* Ru(0001), with a quarter layer of O in hcp hollows (2×2), surface Ru atom (bonded to 9 Ru, and to O of the adsorbate; 1.2 Å below the adsorbate-free surface's top heavy atom) beside intact adsorbed CF3COOH, coverage 0.99 per nm²: r2SCAN ΔSCF on r2SCAN+rVV10 geometries (remark: its lab check passed, but had no case like this) Ru 3d5/2 binding energy (referenced to the Fermi level, calibrated to one measured line) 279.73 eV, Ru 3d5/2 BE shift from the substrate signal -0.27 eV, ΔBE_initial(Ru 3d5/2) vs. substrate peak -0.23 eV, final-state (screening) contribution to the Ru 3d5/2 binding energy shift from the substrate line -0.04 eV